Nb diffusion along the Σ7 (21-30)[0001] symmetric tilt grain boundary in hcp Ru by DFT (r2SCAN) (remark: this method missed its lab check) → migration energy of the Nb–vacancy pair on Ru sites along [0001] 2.30 eV, migration energy of the Nb–vacancy pair on Ru sites along [4$\bar{5}$10] 2.93 eV